Computed values

We ran a collision-limit estimate on ωB97M(2)//PBE0-D3(BJ) on the gas-phase reaction Fe(iPr-fmd)2 → Fe(iPr-fmd) + iPr-fmd (iPr-fmd: N,N'-diisopropylformamidinato) (remark: not checked against measurements; a ground state's spin is unsure) and found that its common logarithm of an upper bound on the high-pressure-limit rate constant in s⁻¹ at 200 °C is -27.0, its common logarithm of an upper bound on the high-pressure-limit rate constant in s⁻¹ at 300 °C is -18.7 and its common logarithm of an upper bound on the high-pressure-limit rate constant in s⁻¹ at 400 °C is -12.8.
We ran a collision-limit estimate on CCSD(T)//PBE0-D3(BJ) on the gas-phase reaction Cu(acac)(CNMe) → Cu(acac) + CNMe (CNMe: methyl isocyanide, acac: acetylacetonato) (remark: not checked against measurements) and found that its common logarithm of an upper bound on the high-pressure-limit rate constant in s⁻¹ at 200 °C is -1.6, its common logarithm of an upper bound on the high-pressure-limit rate constant in s⁻¹ at 300 °C is 1.8 and its common logarithm of an upper bound on the high-pressure-limit rate constant in s⁻¹ at 400 °C is 4.2.
When the gas-phase reaction GaMe2(GeH3) → GaMe2 + GeH3 is calculated with a collision-limit estimate on ωB97M(2)//PBE0-D3(BJ) (remark: not checked against measurements), the common logarithm of an upper bound on the high-pressure-limit rate constant in s⁻¹ at 200 °C is -14.5, the common logarithm of an upper bound on the high-pressure-limit rate constant in s⁻¹ at 300 °C is -9.1 and the common logarithm of an upper bound on the high-pressure-limit rate constant in s⁻¹ at 400 °C is -5.2.
We ran a collision-limit estimate on CCSD(T)//PBE0-D3(BJ) on the gas-phase reaction NiCl2(PMe3)2 → NiCl(PMe3)2 + Cl (remark: not checked against measurements; a ground state's spin is unsure) and found that its common logarithm of an upper bound on the high-pressure-limit rate constant in s⁻¹ at 200 °C is -19.0, its common logarithm of an upper bound on the high-pressure-limit rate constant in s⁻¹ at 300 °C is -12.6 and its common logarithm of an upper bound on the high-pressure-limit rate constant in s⁻¹ at 400 °C is -8.1.
When the gas-phase reaction PMe → P + Me is calculated with a collision-limit estimate on r²SCAN-D4//PBE0-D3(BJ) (remark: not checked against measurements), the common logarithm of an upper bound on the high-pressure-limit rate constant in s⁻¹ at 200 °C is -13.2, the common logarithm of an upper bound on the high-pressure-limit rate constant in s⁻¹ at 300 °C is -8.1 and the common logarithm of an upper bound on the high-pressure-limit rate constant in s⁻¹ at 400 °C is -4.5.
We ran a collision-limit estimate on r²SCAN-D4//PBE0-D3(BJ) on the gas-phase reaction VO(OiPr)3 → V(OiPr)3 + O (remark: not checked against measurements; the functionals disagree widely) and found that its common logarithm of an upper bound on the high-pressure-limit rate constant in s⁻¹ at 200 °C is -53.3, its common logarithm of an upper bound on the high-pressure-limit rate constant in s⁻¹ at 300 °C is -40.6 and its common logarithm of an upper bound on the high-pressure-limit rate constant in s⁻¹ at 400 °C is -31.6.
We ran a collision-limit estimate on ωB97M(2)//PBE0-D3(BJ) on the gas-phase reaction WCl5(NHtBu) → WCl5 + NHtBu (remark: not checked against measurements; spin-orbit coupling is treated only roughly) and found that its common logarithm of an upper bound on the high-pressure-limit rate constant in s⁻¹ at 200 °C is -4.9, its common logarithm of an upper bound on the high-pressure-limit rate constant in s⁻¹ at 300 °C is -0.6 and its common logarithm of an upper bound on the high-pressure-limit rate constant in s⁻¹ at 400 °C is 2.4.
When the gas-phase reaction VCp2 → VCp + Cp is calculated with a collision-limit estimate on r²SCAN-D4//PBE0-D3(BJ) (remark: not checked against measurements), the common logarithm of an upper bound on the high-pressure-limit rate constant in s⁻¹ at 200 °C is -33.1, the common logarithm of an upper bound on the high-pressure-limit rate constant in s⁻¹ at 300 °C is -23.7 and the common logarithm of an upper bound on the high-pressure-limit rate constant in s⁻¹ at 400 °C is -17.2.
We ran a collision-limit estimate on ωB97M-V//PBE0-D3(BJ) on the gas-phase reaction Hf(NMe2)3(OH) → Hf(NMe2)2(OH) + NMe2 (remark: not checked against measurements) and found that its common logarithm of an upper bound on the high-pressure-limit rate constant in s⁻¹ at 200 °C is -23.5, its common logarithm of an upper bound on the high-pressure-limit rate constant in s⁻¹ at 300 °C is -16.0 and its common logarithm of an upper bound on the high-pressure-limit rate constant in s⁻¹ at 400 °C is -10.8.
We ran a collision-limit estimate on CCSD(T)//PBE0-D3(BJ) on the gas-phase reaction Hf(NHtBu)(OMe)3 → Hf(OMe)3 + NHtBu (remark: not checked against measurements) and found that its common logarithm of an upper bound on the high-pressure-limit rate constant in s⁻¹ at 200 °C is -24.0, its common logarithm of an upper bound on the high-pressure-limit rate constant in s⁻¹ at 300 °C is -15.9 and its common logarithm of an upper bound on the high-pressure-limit rate constant in s⁻¹ at 400 °C is -10.3.
When the gas-phase reaction ZnCl2(py) → ZnCl2 + pyridine (py: pyridine) is calculated with a collision-limit estimate on ωB97M-V//PBE0-D3(BJ) (remark: not checked against measurements), the common logarithm of an upper bound on the high-pressure-limit rate constant in s⁻¹ at 200 °C is 5.8, the common logarithm of an upper bound on the high-pressure-limit rate constant in s⁻¹ at 300 °C is 7.8 and the common logarithm of an upper bound on the high-pressure-limit rate constant in s⁻¹ at 400 °C is 9.3.
We ran a collision-limit estimate on ωB97M(2)//PBE0-D3(BJ) on the gas-phase reaction [InMe2(NMe2)]2 → 2 InMe2(NMe2) (remark: not checked against measurements) and found that its common logarithm of an upper bound on the high-pressure-limit rate constant in s⁻¹ at 200 °C is -2.7, its common logarithm of an upper bound on the high-pressure-limit rate constant in s⁻¹ at 300 °C is 1.2 and its common logarithm of an upper bound on the high-pressure-limit rate constant in s⁻¹ at 400 °C is 3.9.
When the gas-phase reaction SiI(NMe2)3 → SiI(NMe2)2 + NMe2 is calculated with a collision-limit estimate on r²SCAN-D4//PBE0-D3(BJ) (remark: not checked against measurements), the common logarithm of an upper bound on the high-pressure-limit rate constant in s⁻¹ at 200 °C is -18.9, the common logarithm of an upper bound on the high-pressure-limit rate constant in s⁻¹ at 300 °C is -12.0 and the common logarithm of an upper bound on the high-pressure-limit rate constant in s⁻¹ at 400 °C is -7.2.
We ran a collision-limit estimate on ωB97M-V//PBE0-D3(BJ) on the gas-phase reaction Fe(nacnac)3 → Fe(nacnac)2 + nacnac (nacnac: N,N'-dimethyl-2,4-pentanediiminato) (remark: not checked against measurements; the functionals disagree widely; a ground state's spin is unsure) and found that its common logarithm of an upper bound on the high-pressure-limit rate constant in s⁻¹ at 200 °C is 8.0, its common logarithm of an upper bound on the high-pressure-limit rate constant in s⁻¹ at 300 °C is 10.9 and its common logarithm of an upper bound on the high-pressure-limit rate constant in s⁻¹ at 400 °C is 12.9.
When the gas-phase reaction SiH3(NiPr2) → SiH2(NiPr2) + H is calculated with a collision-limit estimate on ωB97M(2)//PBE0-D3(BJ) (remark: not checked against measurements), the common logarithm of an upper bound on the high-pressure-limit rate constant in s⁻¹ at 200 °C is -24.5, the common logarithm of an upper bound on the high-pressure-limit rate constant in s⁻¹ at 300 °C is -17.3 and the common logarithm of an upper bound on the high-pressure-limit rate constant in s⁻¹ at 400 °C is -12.2.
When the gas-phase reaction TiI(NMe2)3 → TiI(NMe2)2 + NMe2 is calculated with a collision-limit estimate on ωB97M-V//PBE0-D3(BJ) (remark: not checked against measurements; unsure, as CCSD(T) disagrees), the common logarithm of an upper bound on the high-pressure-limit rate constant in s⁻¹ at 200 °C is -14.0, the common logarithm of an upper bound on the high-pressure-limit rate constant in s⁻¹ at 300 °C is -7.9 and the common logarithm of an upper bound on the high-pressure-limit rate constant in s⁻¹ at 400 °C is -3.7.